Computed values

Compound  Case  Theory  Remark  First vertical ionization energy [eV]  Adiabatic ionization potential [eV]  E(neutral) − E(anion) with both at the neutral equilibrium geometry [eV]  Adiabatic EA [eV]  Anion VDE [eV]
gaseous InMe(SH)  name: methyl(sulfanyl)indium  B2GP-PLYP-D3(BJ)//ωB97X-D3(BJ)  not checked against measurements  7.43  6.50  1.41  1.90  2.13